Simulation summary

According to r2SCAN, Mg2InSbO6 (R3) (elements: metals) has a lowest energy change on exchanging the positions of two dissimilar atoms of 0.37 eV.
According to r²SCANh, Ti$_{15}$AuO$_{32}$ (P$\bar{1}$) has an atomic volume of 10.4 Å^3/atom.
At the r²SCANh level, Mo$_{6}$LuLa$_{3}$O$_{24}$ (P1) (spin-restricted) shows a theoretical band-gap energy of 4.59 eV.
At the r²SCAN+U level, LiGeVO$_{4}$ (Imma) shows a formation energy from the elements of -2.27 eV/atom.
At the HSE06 level, scandium selenite (P6$_{3}$/m) shows a theoretical band-gap energy of 5.78 eV.
According to r2SCAN, V$_{8}$Li$_{6}$NaB$_{18}$F$_{2}$ (P3m1) has an atomic volume of 9.6 Å^3/atom.
At the G0W0 from r²SCAN level, cesium monosilicide (I4$_{1}$/acd) shows a theoretical E$_{g}$^G₀W₀ of 2.09 eV.
At the r2SCAN level, the (010) surface plane of Cd$_{2}$MgLi$_{3}$Te$_{3}$Br$_{3}$ (Pmn2$_{1}$) shows an E$_{surf}$ of 0.17 J m⁻².
According to the study of adsorption in HSE06+D4 (starting from r²SCAN's structures), the (110) surface plane of zincblende aluminum phosphide (remark: at this coverage) has an energy change on hydrogen adsorption using the HSE06 hybrid functional with Grimme's D4 dispersion of 0.54 eV.
At the r2SCAN level, the (110) surface plane of BiGa$_{32}$As$_{8}$P$_{23}$ (P$\bar{4}$2m) shows an E$_{surf}$ of 0.80 J m⁻².
At the r2SCAN level, ReMg$_{2}$N$_{3}$ (C2/m) (remark: the magnetic order is undecided) shows a maximum local magnetic moment of 0.18 μ_B, a J$_{s}$ of 0.00 T, an unsigned degree of spin polarisation at E$_{F}$ of 0.00 % and an energetic preference for ferromagnetism over the lowest-lying alternative ordering of 0.0 meV per magnetic atom.
According to r2SCAN, MoZr$_{3}$N$_{6}$ (Ia$\bar{3}$) has a theoretical density of 6.05 g/cm3, an energy relative to competing phases of 88 meV atom⁻¹ and a crystal binding energy relative to isolated atoms of 6.45 eV/atom.
At the r2SCAN level, HfInS$_{2}$ (R3m) shows an atomic volume of 23.7 Å^3/atom.
At the r²SCAN+U level, Hf$_{3}$MnSe$_{7}$ (P$\bar{3}$) shows a theoretical band-gap energy of 1.13 eV.
At the the study of adsorption in HSE06+D4 (starting from r²SCAN's structures) level, the (111) surface plane of L12 AlCu$_{3}$ (Pm$\bar{3}$m) shows an energy change on sulfur adsorption using the HSE06 hybrid functional with Grimme's D4 dispersion of -1.57 eV.
At the r2SCAN level, Au1 Hf4 Te8 (No. 156) shows a formation energy from the elements of -0.82 eV/atom.